Computed values

Q: What does LAK on r2SCAN geometries give for a Ga atom (bonded to 4 O; 3.55 Å from the defect) at interstitial H (charge -1; as H on metal; nearest metals Zn at 1.6 Å, Zn at 2.0 Å, Zn at 3.2 Å, Ga at 3.2 Å and Zn at 3.5 Å) in amorphous gallium zinc oxide with an atomic Ga:Zn ratio of 1:1 (remark: such values missed their lab check; a learned potential made the glass; usually not the lowest form at this charge)?
A: The ⁷¹Ga quadrupole coupling C_Q (eQV_zz/h) is 11.7 MHz.

Task: estimate the DFT-r2SCAN result for a Ga atom (bonded to 4 O; 3.30 Å from the defect) at an O vacancy holding one H (charge +1; as H on metal; the missing O was bonded to 1 In, 1 Ga and 1 Zn; nearest metals Zn at 1.8 Å, In at 2.0 Å, Ga at 2.5 Å, Ga at 3.3 Å and In at 3.7 Å) in a-InGaZnO$_4$ obtained at a quenching rate of 3 K ps⁻¹ (remark: such values missed their lab check; a learned potential made the glass).
Answer: ⁷¹Ga quadrupole coupling C_Q (eQV_zz/h) 25.2 MHz and asymmetry η$_Q$ of the quadrupole coupling tensor 0.26

Task: estimate the HSE06 on r2SCAN geometries result for a Ga atom (bonded to 5 O; 2.27 Å from the defect) at interstitial H (charge +1; as a hydroxyl; nearest metals Ga at 2.3 Å, Zn at 2.6 Å, Zn at 2.6 Å, Ga at 3.0 Å and Zn at 3.3 Å) in amorphous gallium zinc oxide with an atomic Ga:Zn ratio of 2:1 (remark: such values missed their lab check; a learned potential made the glass).
Answer: ⁷¹Ga quadrupole coupling C_Q (eQV_zz/h) 12.2 MHz

Q: What does DFT-r2SCAN give for a Ga atom (bonded to 5 O and 1 H; to 5 O without the defect; 1.65 Å from the defect) at interstitial H (charge -1; as H on metal; nearest metals Ga at 1.6 Å, Ga at 1.6 Å, Ga at 2.5 Å, Ga at 3.1 Å and Ga at 3.3 Å) in amorphous oxide with a metal composition of In:Ga:Zn = 1:4:1 (remark: such values missed their lab check; a learned potential made the glass; usually not the lowest form at this charge; includes a lasting rearrangement of the glass)?
A: The ⁷¹Ga quadrupole coupling C_Q (eQV_zz/h) is 11.8 MHz and the asymmetry η$_Q$ of the quadrupole coupling tensor is 0.71.